Calculated properties

When SrMn2O4 in P-1 is calculated with r²SCAN+U+rVV10, the computed smallest valence-to-conduction band separation at the same k-point is 1.91 eV.
When copper metavanadate (CuV2O6) in #98 is calculated with the learned potential PET-OMATPES, at its own relaxed structure and not DFT's, the MLIP-optimized volume is 33.73 Å³/atom, the energy of formation from structural optimisation using only a machine-learning force field is -1.960 eV atom⁻¹ and the distance to the convex hull for the structure optimised solely with a machine-learnt potential is 103 meV/atom.